{"compound": "Gd3AlO6", "space_group": "No. 36", "method": "r2SCAN meta-GGA", "remark": "without LO-TO splitting", "ω_max(Γ) [cm⁻¹]": 744}
{"compound": "InAl3Te4", "space_group": "No. 186", "method": "HSE06 hybrid DFT", "high-frequency relative permittivity": 7.26, "refractive index": 2.69, "birefringence Δn": 0.322, "below-gap reflectance": 0.210, "electronic polarizability αe [Å³ per formula unit]": 41.7}
{"compound": "PtCr2O8", "space_group": "C2/m", "method": "r2SCAN+rVV10", "atomic volume [A^3/atom]": 12.5}
{"compound": "YAgSe2", "space_group": "No. 113", "method": "r2SCAN meta-GGA", "elastic stiffness constant C11 [GPa]": 92.2, "elastic stiffness constant C12 [GPa]": 45.4, "elastic stiffness constant C13 [GPa]": 43.4, "elastic stiffness constant C33 [GPa]": 81.9, "elastic stiffness constant C44 [GPa]": 28.9, "elastic stiffness constant C66 [GPa]": 42.2}
{"compound": "BaAg2TiSe3S", "space_group": "P1", "method": "HSE06 hybrid DFT", "high-frequency relative permittivity": 6.89, "refractive index": 2.63, "birefringence Δn": 0.141, "below-gap reflectance": 0.201, "electronic polarizability αe [Å³ per formula unit]": 32.9}
{"compound": "wolframite-type scandium orthotantalate", "method": "r2SCAN meta-GGA", "position of the strongest Raman peak [cm⁻¹]": 629, "percent area of the most intense Raman band": 14, "scattering efficiency of the most intense Raman band [×10⁻⁹ per cm per sr]": 140, "differential Raman cross section per unit volume summed over all lines [×10⁻⁹ per cm per sr]": 1000, "average electronic contribution to the dielectric constant": 4.66}
{"compound": "germanium(IV) oxide", "space_group": "No. 40", "method": "r2SCAN meta-GGA", "highest LO frequency of the IR-active modes [cm⁻¹]": 968}
{"compound": "K2UF6", "space_group": "P-62m", "method": "r2SCAN+U", "square root of the per-axis mean-square displacement (MSD) of K at 0 K [Å]": 0.059, "square root of the per-axis mean-square displacement (MSD) of U at 0 K [Å]": 0.029, "square root of the per-axis mean-square displacement (MSD) of F at 0 K [Å]": 0.064}
{"compound": "YSbSe3", "space_group": "No. 11", "method": "r2SCAN+SOC", "remark": "The undoped crystal's own electrons and holes change the coefficient by 10 μV/K or more up to 10¹⁸ per cm³ at 900 K, and the second set's often at heavier doping and lower temperature too. Those values hang on the gap, and on giving electrons and holes the same relaxation time. r2SCAN usually makes a gap too narrow. HSE06 gives these bands a gap of 1.27 eV", "S (undoped, highest-σ direction, 600 K) [μV/K]": -588, "S (undoped, highest-σ direction, 900 K) [μV/K]": -392, "thermopower S at 600 K (undoped, direction of second-highest electrical conductivity) [μV/K]": 124, "thermopower S at 900 K (undoped, direction of second-highest electrical conductivity) [μV/K]": 49, "S (undoped, third-best conducting axis, 600 K) [μV/K]": 926, "S (undoped, third-best conducting axis, 900 K) [μV/K]": 666}
{"compound": "Ag3Sb", "space_group": "Pmmn", "method": "r2SCAN meta-GGA", "phonon contribution to the Helmholtz free energy (T = 50 K) [meV atom⁻¹]": 13, "phonon contribution to the Helmholtz free energy (T = 100 K) [meV atom⁻¹]": 4, "phonon contribution to the Helmholtz free energy (T = 200 K) [meV atom⁻¹]": -30, "phonon contribution to the Helmholtz free energy (T = 298 K) [meV atom⁻¹]": -76, "phonon contribution to the Helmholtz free energy (T = 600 K) [meV atom⁻¹]": -262, "phonon contribution to the Helmholtz free energy (T = 1000 K) [meV atom⁻¹]": -570}
{"compound": "SrGe2P2", "space_group": "No. 105", "method": "r2SCAN meta-GGA", "square root of the per-axis mean-square displacement (MSD) of Sr at 298 K [Å]": 0.124, "square root of the per-axis mean-square displacement (MSD) of Ge at 298 K [Å]": 0.089, "square root of the per-axis mean-square displacement (MSD) of P at 298 K [Å]": 0.101}
{"compound": "YAuO2", "space_group": "No. 166", "system": "electron carriers", "method": "r2SCAN+SOC", "S at carrier concentration 1e+18 cm⁻³ and T = 900 K [μV/K]": -652, "S at carrier concentration 1e+19 cm⁻³ and T = 900 K [μV/K]": -454, "S at carrier concentration 1e+20 cm⁻³ and T = 900 K [μV/K]": -260, "S at carrier concentration 1e+21 cm⁻³ and T = 900 K [μV/K]": -104}
{"compound": "SrCaHf2O6", "space_group": "No. 44", "method": "r2SCAN meta-GGA", "powder SHG coefficient [pm/V]": 0.64, "maximum second-order NLO coefficient d for co-polarized fundamental and SH waves [pm/V]": 1.31, "Miller coefficient [pm/V]": 0.022}
{"compound": "Fe7Ir", "space_group": "P4/mmm", "method": "DFT (PBEsol)", "electron-phonon mass enhancement parameter λ of minority-spin carriers": 0.25, "λtr (minority spin)": 0.26}
{"compound": "delafossite copper scandium oxide", "space_group": "No. 166", "system": "calculated at 600 K", "method": "r2SCAN meta-GGA", "percentage ratio of third-order to harmonic forces under classical thermal sampling": 27, "four-phonon share of heat-carrying phonon scattering in per cent": 26, "percentage of lattice thermal conductivity from wave-like tunnelling": 3}
{"compound": "BeGeAsP", "space_group": "No. 9", "system": "calculated at 600 K", "method": "r2SCAN meta-GGA", "50% quantile of the κL-weighted phonon frequency distribution [cm⁻¹]": 68, "90% quantile of the κL-weighted phonon frequency distribution [cm⁻¹]": 132}